[r²SCAN] AgMgZr (P4/nmm): compression modulus = 74 GPa
[r²SCAN] B16CoW15 (C2): compression modulus = 352 GPa
[r²SCAN] Ge3La2Ni4Zn (P-4m2): compression modulus = 118 GPa
[r2SCAN+rVV10] ordered Hg0.5Zn0.5Te (I-42d): compression modulus = 48 GPa